Relaxed structures from a DFT study of interstitial B at the C core of the Frank partial of vacancy type in SiC (P63mc)

They can include metastable forms and reference structures, such as a clean host or a free molecule. Learned potentials proposed many of the starting structures, and made any amorphous part.

The defect in the dipole's cell (BC360Si360, net moment 1 μB), relaxed in r2SCAN:
721
Lattice="15.9459 -19.0004 0.0069 16.0182 19.0004 0.1043 0 0 12.3107" pbc="T T T"
Si 17.704 -13.544 0.032
C 17.714 -11.626 0.043
C 15.941 -9.073 0.033
Si 21.264 -10.866 0.068
C 21.257 -8.981 0.065
Si 19.477 -8.424 0.056
Si 24.803 -8.033 0.07
C 19.488 -6.538 0.067
Si 15.992 -5.931 0.052
Si 21.242 -5.858 0.074
C 16.045 -4.061 0.076
C 21.26 -3.993 0.089
Si 12.572 -3.351 0.055
Si 17.806 -3.435 0.092
C 17.886 -1.563 0.126
C 12.718 -1.523 0.128
Si 16.147 -0.937 0.123
Si 21.363 -0.911 0.14
C 16.128 0.929 0.15
Si 9.186 1.096 0.08
Si 14.392 1.546 0.147
Si 5.401 2.914 0.068
C 8.981 2.924 0.098
C 14.289 3.407 0.126
C 19.487 3.421 0.139
Si 10.733 3.767 0.122
Si 21.243 3.988 0.137
Si 16.027 4.055 0.127
C 5.38 4.886 0.061
C 10.687 5.619 0.103
Si 7.114 5.76 0.084
C 21.271 5.848 0.101
C 16.006 5.929 0.109
Si 12.457 6.379 0.104
Si 17.767 6.57 0.105
C 7.126 7.667 0.076
C 12.469 8.257 0.09
C 17.768 8.463 0.086
Si 10.661 8.686 0.084
Si 15.992 9.079 0.086
C 10.667 10.567 0.069
Si 11 -0.896 0.17
C 11.003 0.903 0.204
Si 19.536 1.551 0.199
C 21.273 0.917 0.288
C 7.714 -0.001 0.692
Si 7.989 -5.271 1.433
C 8.032 -3.378 1.352
C 25.259 0.462 1.352
C 16.777 -16.744 1.525
C 13.228 -14.039 1.522
Si 15.025 -13.485 1.544
C 9.73 -11.11 1.517
Si 13.286 -10.829 1.543
C 13.274 -8.94 1.549
C 7.948 -8.408 1.489
Si 11.524 -8.167 1.526
C 11.539 -6.292 1.526
C 6.174 -5.693 1.482
Si 9.874 -3.097 1.545
C 2.65 -2.892 1.475
Si 4.493 -2.302 1.473
Si 24.232 -1.101 1.54
C 4.509 -0.331 1.525
Si 0.795 0.332 1.489
Si 27.182 0.531 1.496
Si 2.656 2.893 1.549
C 18.611 -14.184 1.571
Si 20.397 -13.488 1.598
C 15.041 -11.569 1.559
C 20.398 -11.565 1.599
Si 18.605 -10.982 1.585
C 18.601 -9.085 1.59
C 23.928 -8.737 1.609
Si 16.833 -8.452 1.578
Si 22.122 -8.293 1.605
C 16.853 -6.565 1.591
C 22.124 -6.427 1.611
Si 18.617 -5.931 1.606
Si 13.354 -5.845 1.564
Si 23.872 -5.704 1.604
C 18.656 -4.06 1.627
C 13.42 -3.998 1.593
C 23.85 -3.885 1.599
Si 15.199 -3.422 1.617
Si 20.404 -3.4 1.634
Si 25.503 -2.973 1.596
C 29.116 -2.931 1.58
C 30.896 -0.302 1.575
C 27.36 2.519 1.58
Si 29.18 3.027 1.604
Si 23.872 3.797 1.578
C 8.023 5.236 1.634
C 23.928 5.641 1.59
C 13.369 5.841 1.646
C 18.636 5.93 1.648
Si 25.75 5.996 1.608
Si 9.774 6.107 1.641
Si 15.123 6.536 1.645
Si 20.411 6.505 1.637
C 9.797 7.989 1.627
Si 7.982 8.386 1.615
C 15.124 8.423 1.629
C 20.416 8.386 1.617
Si 23.992 8.708 1.603
Si 13.331 8.944 1.626
Si 18.655 9.075 1.621
C 13.323 10.844 1.61
C 18.644 10.973 1.605
Si 11.515 11.302 1.606
Si 22.206 11.4 1.601
Si 16.863 11.635 1.607
C 11.502 13.217 1.595
C 16.85 13.56 1.593
Si 13.224 14.091 1.589
Si 18.65 14.177 1.591
Si 14.979 16.759 1.578
C 15.302 -1.558 1.657
C 20.498 -1.54 1.672
C 10.03 -1.294 1.7
Si 13.576 -0.926 1.661
Si 18.739 -0.936 1.672
C 13.573 0.921 1.681
C 18.694 0.928 1.726
Si 11.833 1.505 1.701
Si 16.956 1.561 1.695
C 6.299 2.387 1.684
Si 8.031 3.33 1.659
C 11.671 3.323 1.665
C 16.89 3.437 1.669
C 22.087 3.359 1.681
Si 13.406 3.989 1.663
Si 18.636 4.054 1.673
Si 6.3 0.381 1.797
B 8.624 -0.482 1.932
Si 22.164 1.514 1.866
Si 24.475 1.274 2.836
Si 7.186 -2.679 2.89
C 14.033 -16.69 3.036
Si 8.858 -7.885 3.025
C 8.856 -6.002 2.989
Si 5.306 -4.982 3.022
C 5.336 -3.056 3.003
C 7.341 -0.806 3.03
C 1.712 -0.313 3.033
Si 15.863 -16.091 3.061
C 15.907 -14.166 3.082
Si 17.704 -13.541 3.106
Si 12.378 -13.303 3.061
C 17.716 -11.624 3.119
C 12.384 -11.392 3.077
Si 15.941 -10.965 3.103
Si 21.261 -10.863 3.144
Si 10.638 -10.585 3.06
C 15.94 -9.072 3.111
C 21.255 -8.979 3.141
C 10.61 -8.7 3.061
Si 14.184 -8.372 3.094
Si 19.476 -8.422 3.133
Si 24.803 -8.033 3.148
C 14.208 -6.497 3.106
C 19.488 -6.537 3.144
C 24.806 -6.163 3.142
Si 15.991 -5.93 3.13
Si 10.684 -5.616 3.067
Si 26.527 -5.265 3.14
C 10.748 -3.766 3.094
Si 12.578 -3.358 3.134
Si 22.997 -3.311 3.136
C 26.498 -3.336 3.133
Si 28.162 -2.332 3.113
C 23.161 -1.416 3.11
C 28.057 -0.27 3.058
Si 3.552 0.333 3.067
Si 29.954 0.358 3.104
C 3.565 2.27 3.099
C 24.692 3.091 3.098
Si 26.538 3.321 3.125
C 5.355 4.943 3.15
C 26.597 5.241 3.146
Si 23.07 6.322 3.139
C 23.075 8.194 3.142
C 10.667 10.567 3.147
C 21.304 10.835 3.143
C 15.978 10.983 3.149
Si 14.179 11.554 3.146
Si 19.536 11.577 3.145
C 14.154 13.496 3.131
C 19.523 13.491 3.133
Si 15.936 14.191 3.13
C 15.91 16.122 3.119
Si 17.736 16.759 3.12
Si 21.242 -5.857 3.151
C 16.045 -4.061 3.155
C 21.26 -3.993 3.166
Si 17.805 -3.435 3.17
C 17.885 -1.563 3.206
C 12.738 -1.532 3.197
Si 11.033 -0.9 3.197
Si 16.144 -0.938 3.202
Si 21.363 -0.911 3.218
C 11.078 0.898 3.233
C 16.122 0.928 3.23
Si 14.383 1.544 3.225
C 8.988 2.897 3.207
Si 5.355 3.013 3.166
C 14.286 3.406 3.205
C 19.487 3.421 3.216
Si 10.735 3.756 3.205
Si 21.243 3.988 3.215
Si 16.026 4.054 3.205
C 10.687 5.612 3.184
Si 7.107 5.773 3.166
C 21.271 5.847 3.179
C 16.006 5.928 3.187
Si 12.456 6.377 3.183
Si 17.767 6.57 3.184
C 7.124 7.675 3.155
C 12.469 8.255 3.168
C 17.768 8.463 3.165
Si 10.661 8.686 3.163
Si 21.32 8.947 3.153
Si 15.992 9.078 3.165
Si 9.278 1.061 3.301
Si 19.537 1.551 3.277
C 21.274 0.917 3.365
C 8.047 -3.452 4.42
C 25.259 0.462 4.43
Si 8 -5.307 4.517
Si 4.461 -2.288 4.544
C 16.762 -16.743 4.604
C 13.229 -14.04 4.6
Si 15.026 -13.486 4.621
C 15.042 -11.569 4.637
C 9.73 -11.111 4.596
Si 13.287 -10.83 4.621
C 13.274 -8.941 4.627
C 7.949 -8.406 4.571
Si 11.523 -8.169 4.607
C 11.54 -6.294 4.611
Si 13.354 -5.846 4.645
C 6.174 -5.699 4.56
Si 9.854 -3.053 4.609
C 2.63 -2.892 4.554
Si 24.232 -1.102 4.618
C 7.484 -0.604 4.571
C 4.43 -0.32 4.62
Si 0.759 0.332 4.564
Si 27.183 0.53 4.573
Si 2.635 2.903 4.629
C 18.602 -14.174 4.652
Si 20.38 -13.456 4.681
C 20.391 -11.545 4.682
Si 18.6 -10.974 4.664
C 18.598 -9.08 4.668
C 23.928 -8.736 4.687
Si 16.832 -8.45 4.656
Si 22.122 -8.293 4.683
C 16.853 -6.564 4.668
C 22.124 -6.427 4.689
Si 18.617 -5.931 4.684
Si 23.872 -5.704 4.681
C 18.657 -4.06 4.705
C 13.42 -3.998 4.676
C 23.85 -3.885 4.677
Si 15.199 -3.423 4.697
Si 20.405 -3.4 4.711
Si 25.503 -2.973 4.674
C 29.112 -2.933 4.657
C 15.295 -1.558 4.739
C 20.499 -1.54 4.749
C 10.033 -1.212 4.75
Si 13.567 -0.928 4.742
Si 18.741 -0.935 4.749
C 30.877 -0.304 4.651
C 6.283 2.435 4.708
C 27.36 2.518 4.657
Si 29.181 3.026 4.681
Si 8.019 3.335 4.736
C 11.669 3.309 4.747
C 16.891 3.437 4.747
Si 23.872 3.796 4.656
Si 13.402 3.983 4.743
C 8.018 5.24 4.713
C 23.928 5.64 4.668
C 13.366 5.836 4.724
C 18.636 5.93 4.726
Si 25.75 5.995 4.686
Si 9.771 6.104 4.719
Si 15.121 6.534 4.723
Si 20.411 6.505 4.716
C 9.796 7.987 4.705
Si 7.982 8.388 4.693
C 15.123 8.421 4.706
C 20.416 8.386 4.697
Si 23.993 8.708 4.683
Si 13.329 8.941 4.704
Si 18.655 9.074 4.702
C 13.322 10.842 4.688
C 18.643 10.972 4.689
Si 11.514 11.301 4.683
Si 22.203 11.396 4.681
Si 16.861 11.634 4.686
C 11.501 13.216 4.672
C 16.846 13.558 4.673
Si 13.222 14.089 4.667
Si 18.644 14.177 4.669
Si 14.971 16.756 4.654
C 8.871 -0.084 4.83
C 13.563 0.917 4.77
C 18.695 0.928 4.803
Si 11.816 1.489 4.788
Si 16.957 1.561 4.772
C 22.087 3.358 4.759
Si 18.636 4.054 4.751
Si 22.164 1.514 4.945
Si 6.121 0.509 5.108
Si 7.218 -2.565 5.829
Si 24.476 1.273 5.914
C 14.029 -16.691 6.117
Si 15.858 -16.091 6.143
Si 12.378 -13.303 6.139
Si 10.638 -10.584 6.138
C 10.608 -8.699 6.14
Si 8.858 -7.879 6.111
C 8.855 -5.991 6.079
Si 10.68 -5.597 6.141
Si 5.329 -4.948 6.093
C 5.364 -2.98 6.062
C 1.652 -0.317 6.11
C 28.054 -0.271 6.138
Si 3.456 0.32 6.137
C 15.905 -14.167 6.163
Si 17.7 -13.539 6.188
C 17.714 -11.622 6.199
C 12.384 -11.392 6.155
Si 15.94 -10.965 6.182
Si 21.259 -10.859 6.226
C 15.94 -9.072 6.189
C 21.255 -8.977 6.221
Si 14.185 -8.372 6.172
Si 19.475 -8.421 6.212
Si 24.803 -8.033 6.226
C 14.211 -6.497 6.183
C 19.487 -6.536 6.222
C 24.806 -6.163 6.22
Si 15.993 -5.93 6.207
Si 21.242 -5.857 6.23
Si 26.527 -5.265 6.218
C 16.047 -4.062 6.232
C 21.261 -3.993 6.244
C 10.734 -3.733 6.163
Si 12.57 -3.352 6.212
Si 17.807 -3.435 6.247
Si 22.997 -3.312 6.214
C 26.497 -3.336 6.211
Si 28.16 -2.333 6.191
C 23.161 -1.416 6.188
Si 29.948 0.356 6.186
C 3.548 2.271 6.172
Si 5.345 3.042 6.228
C 24.692 3.09 6.176
Si 26.538 3.32 6.203
C 5.346 4.958 6.223
C 26.598 5.241 6.224
Si 7.106 5.776 6.244
Si 23.07 6.322 6.217
C 7.123 7.676 6.233
C 23.074 8.194 6.221
C 12.467 8.251 6.246
C 17.767 8.462 6.244
Si 10.66 8.684 6.241
Si 21.32 8.949 6.233
Si 15.991 9.077 6.242
C 10.666 10.566 6.225
C 21.306 10.838 6.224
C 15.977 10.981 6.227
Si 14.177 11.552 6.224
Si 19.544 11.586 6.222
C 14.15 13.494 6.209
C 19.539 13.512 6.208
Si 15.93 14.188 6.209
C 15.898 16.117 6.197
Si 17.716 16.754 6.199
C 17.888 -1.563 6.281
C 12.713 -1.525 6.282
Si 11.002 -0.893 6.299
Si 16.149 -0.937 6.277
Si 21.363 -0.911 6.296
C 11.012 0.898 6.339
C 16.126 0.928 6.306
Si 14.388 1.545 6.302
C 8.956 2.844 6.274
C 14.289 3.405 6.282
C 19.487 3.421 6.294
Si 10.715 3.732 6.279
Si 21.243 3.988 6.293
Si 16.027 4.054 6.282
C 10.678 5.597 6.26
C 21.271 5.847 6.257
C 16.006 5.928 6.264
Si 12.451 6.37 6.26
Si 17.767 6.569 6.262
C 21.273 0.917 6.443
Si 9.172 0.966 6.383
Si 19.536 1.551 6.355
C 8.02 -3.327 7.48
Si 6.084 0.448 7.477
C 25.259 0.461 7.508
C 7.947 -8.405 7.648
C 6.179 -5.676 7.634
Si 7.989 -5.241 7.582
C 2.627 -2.896 7.627
Si 4.451 -2.279 7.617
C 16.761 -16.744 7.686
C 18.602 -14.177 7.732
C 13.228 -14.04 7.679
Si 15.025 -13.486 7.701
C 15.041 -11.569 7.716
C 9.729 -11.11 7.673
Si 18.6 -10.976 7.744
Si 13.286 -10.828 7.699
C 18.599 -9.081 7.746
C 13.273 -8.939 7.705
Si 16.832 -8.451 7.734
Si 11.523 -8.164 7.681
C 16.853 -6.564 7.746
C 11.54 -6.286 7.681
Si 13.356 -5.844 7.719
C 13.422 -3.997 7.747
Si 9.842 -3.035 7.694
C 29.11 -2.934 7.737
Si 24.232 -1.102 7.696
C 4.348 -0.333 7.671
C 30.871 -0.305 7.737
Si 0.751 0.331 7.656
Si 27.182 0.53 7.653
C 27.36 2.518 7.736
Si 2.636 2.901 7.711
Si 23.872 3.796 7.734
C 23.928 5.641 7.746
C 16.847 13.557 7.749
Si 13.221 14.088 7.745
Si 18.644 14.179 7.745
Si 14.968 16.755 7.736
Si 20.382 -13.467 7.769
C 20.392 -11.551 7.765
C 23.928 -8.736 7.765
Si 22.122 -8.293 7.762
C 22.124 -6.427 7.767
Si 18.617 -5.93 7.762
Si 23.872 -5.704 7.76
C 18.657 -4.059 7.783
C 23.85 -3.885 7.755
Si 15.201 -3.422 7.772
Si 20.405 -3.4 7.79
Si 25.503 -2.973 7.752
C 15.302 -1.558 7.809
C 20.498 -1.54 7.828
Si 13.579 -0.925 7.812
Si 18.739 -0.935 7.827
C 13.565 0.92 7.839
C 6.27 2.416 7.765
Si 29.18 3.026 7.761
Si 8.011 3.317 7.798
C 11.67 3.312 7.818
C 16.89 3.437 7.825
C 22.087 3.358 7.837
Si 13.402 3.984 7.817
Si 18.636 4.054 7.829
C 8.018 5.229 7.786
C 13.366 5.836 7.801
C 18.636 5.93 7.804
Si 25.75 5.995 7.764
Si 9.77 6.098 7.794
Si 15.121 6.534 7.8
Si 20.411 6.505 7.794
C 9.796 7.983 7.781
Si 7.982 8.388 7.771
C 15.122 8.421 7.784
C 20.416 8.387 7.775
Si 23.992 8.71 7.761
Si 13.329 8.94 7.781
Si 18.655 9.077 7.778
C 13.322 10.841 7.765
C 18.645 10.978 7.764
Si 11.514 11.301 7.761
Si 22.209 11.409 7.756
Si 16.861 11.634 7.763
C 11.5 13.216 7.75
C 9.969 -1.202 7.864
C 18.694 0.928 7.882
Si 11.821 1.494 7.856
Si 16.955 1.561 7.85
C 8.741 -0.101 7.991
Si 22.165 1.514 8.022
C 7.278 -0.558 8.536
Si 7.19 -2.501 8.959
Si 24.475 1.273 8.992
C 8.854 -5.975 9.14
C 5.359 -2.99 9.136
C 14.031 -16.691 9.197
Si 15.86 -16.092 9.225
C 15.905 -14.167 9.242
Si 12.377 -13.302 9.217
C 12.383 -11.391 9.233
Si 10.637 -10.581 9.214
C 10.607 -8.694 9.214
Si 14.185 -8.372 9.25
Si 8.856 -7.869 9.18
Si 10.683 -5.596 9.211
Si 5.327 -4.943 9.168
C 10.744 -3.738 9.228
C 1.68 -0.316 9.197
C 28.054 -0.271 9.219
Si 3.505 0.321 9.211
Si 17.702 -13.542 9.269
C 17.714 -11.625 9.278
Si 15.94 -10.965 9.26
Si 21.26 -10.863 9.305
C 15.941 -9.072 9.267
C 21.255 -8.979 9.3
Si 19.476 -8.422 9.29
Si 24.803 -8.034 9.304
C 14.21 -6.496 9.261
C 19.488 -6.537 9.3
C 24.806 -6.163 9.298
Si 15.992 -5.93 9.285
Si 21.242 -5.857 9.308
Si 26.527 -5.265 9.296
C 16.045 -4.06 9.31
C 21.261 -3.993 9.322
Si 12.579 -3.353 9.282
Si 17.806 -3.435 9.325
Si 22.997 -3.312 9.292
C 26.497 -3.336 9.29
Si 28.16 -2.333 9.271
C 12.741 -1.529 9.344
C 23.161 -1.416 9.265
Si 29.949 0.356 9.27
C 3.558 2.26 9.252
C 8.972 2.846 9.342
Si 5.365 2.978 9.297
C 24.692 3.09 9.254
Si 26.538 3.321 9.282
C 5.358 4.922 9.303
C 26.597 5.241 9.302
C 10.682 5.598 9.336
Si 7.105 5.771 9.315
C 21.271 5.848 9.335
C 16.006 5.928 9.342
Si 23.07 6.323 9.294
Si 12.453 6.371 9.337
Si 17.766 6.57 9.339
C 7.123 7.673 9.308
C 23.074 8.195 9.298
C 12.467 8.251 9.323
C 17.767 8.464 9.32
Si 10.66 8.685 9.317
Si 21.321 8.953 9.309
Si 15.991 9.078 9.32
C 10.666 10.566 9.302
C 21.308 10.845 9.298
C 15.978 10.982 9.305
Si 14.178 11.553 9.301
Si 19.544 11.589 9.299
C 14.152 13.495 9.286
C 19.54 13.512 9.284
Si 15.934 14.189 9.286
C 15.905 16.119 9.276
Si 17.727 16.757 9.279
C 17.884 -1.563 9.36
Si 11.045 -0.891 9.359
Si 16.144 -0.937 9.357
Si 21.364 -0.911 9.373
C 11.056 0.903 9.409
C 16.119 0.928 9.386
Si 9.239 0.987 9.428
Si 14.379 1.544 9.381
Si 19.537 1.551 9.432
C 14.286 3.405 9.36
C 19.488 3.421 9.372
Si 10.726 3.735 9.353
Si 21.244 3.988 9.37
Si 16.026 4.054 9.36
C 21.274 0.917 9.521
C 8.045 -3.359 10.547
Si 6.361 0.261 10.503
C 25.259 0.462 10.587
C 9.729 -11.108 10.75
C 7.949 -8.4 10.721
C 6.181 -5.676 10.71
Si 7.997 -5.252 10.654
C 2.644 -2.893 10.707
Si 4.479 -2.297 10.688
C 4.509 -0.344 10.693
Si 0.776 0.33 10.735
Si 27.182 0.53 10.731
C 16.771 -16.745 10.765
C 18.608 -14.185 10.811
C 13.228 -14.039 10.756
Si 15.025 -13.485 10.779
Si 20.395 -13.489 10.843
C 15.041 -11.569 10.793
C 20.397 -11.565 10.842
Si 18.604 -10.982 10.822
Si 13.286 -10.828 10.776
C 18.601 -9.085 10.824
C 13.273 -8.94 10.782
C 23.928 -8.738 10.843
Si 16.834 -8.452 10.811
Si 22.123 -8.293 10.84
Si 11.523 -8.165 10.757
C 16.853 -6.565 10.824
C 22.124 -6.427 10.845
C 11.538 -6.289 10.755
Si 18.617 -5.931 10.84
Si 13.354 -5.843 10.797
Si 23.872 -5.704 10.837
C 13.419 -3.994 10.827
C 23.85 -3.885 10.832
Si 9.869 -3.05 10.759
Si 25.503 -2.973 10.83
C 29.114 -2.932 10.814
Si 24.232 -1.102 10.774
C 30.885 -0.303 10.817
C 6.344 2.31 10.811
C 27.36 2.519 10.814
Si 2.65 2.893 10.787
Si 29.18 3.026 10.839
Si 23.872 3.796 10.811
C 23.928 5.641 10.823
Si 25.749 5.996 10.841
Si 7.982 8.385 10.847
Si 23.993 8.713 10.836
C 13.323 10.843 10.842
C 18.646 10.979 10.841
Si 11.515 11.301 10.839
Si 22.209 11.41 10.833
Si 16.863 11.636 10.84
C 11.501 13.217 10.828
C 16.851 13.56 10.827
Si 13.223 14.09 10.823
Si 18.651 14.18 10.823
Si 14.975 16.758 10.814
C 18.657 -4.06 10.86
Si 15.199 -3.422 10.851
Si 20.404 -3.4 10.867
C 15.294 -1.557 10.892
C 20.498 -1.54 10.905
C 10.078 -1.224 10.907
Si 13.565 -0.927 10.9
Si 18.74 -0.935 10.904
C 13.559 0.918 10.929
Si 16.957 1.561 10.926
Si 8.027 3.335 10.857
C 11.669 3.311 10.902
C 16.891 3.438 10.901
C 22.087 3.358 10.914
Si 13.403 3.984 10.896
Si 18.636 4.055 10.906
C 8.02 5.238 10.853
C 13.366 5.837 10.879
C 18.637 5.93 10.88
Si 9.773 6.104 10.868
Si 15.121 6.534 10.877
Si 20.411 6.506 10.87
C 9.796 7.987 10.857
C 15.122 8.422 10.861
C 20.416 8.388 10.851
Si 13.33 8.942 10.858
Si 18.656 9.078 10.855
C 8.916 -0.176 10.953
C 18.695 0.929 10.958
Si 11.814 1.491 10.951
Si 22.164 1.514 11.1
C 7.575 -0.66 11.643
Si 7.256 -2.579 12.048
Si 24.475 1.274 12.07
C 8.85 -5.981 12.221
C 5.389 -2.985 12.22
C 14.033 -16.69 12.273
Si 15.864 -16.091 12.299
C 15.906 -14.167 12.318
Si 12.377 -13.301 12.294
C 12.383 -11.391 12.31
Si 15.941 -10.966 12.337
Si 10.637 -10.581 12.292
C 10.607 -8.695 12.292
Si 14.185 -8.372 12.327
Si 8.855 -7.873 12.259
C 14.209 -6.497 12.337
Si 10.682 -5.609 12.289
Si 5.334 -4.947 12.251
C 10.742 -3.758 12.307
Si 28.162 -2.332 12.348
C 23.16 -1.416 12.343
C 1.739 -0.316 12.262
C 28.057 -0.27 12.295
Si 3.603 0.322 12.279
Si 29.955 0.357 12.344
C 3.587 2.25 12.324
C 24.692 3.091 12.331
C 24.806 -6.163 12.376
Si 26.527 -5.264 12.373
Si 22.997 -3.311 12.37
C 26.499 -3.336 12.367
Si 26.538 3.321 12.359
C 26.597 5.242 12.379
Si 23.07 6.323 12.371
C 23.074 8.195 12.373
Si 21.321 8.95 12.385
C 21.308 10.84 12.373
C 15.978 10.983 12.381
Si 14.179 11.555 12.378
Si 19.546 11.588 12.377
C 14.155 13.497 12.364
C 19.544 13.513 12.363
Si 15.938 14.193 12.363
C 15.914 16.123 12.353
Si 17.744 16.759 12.355
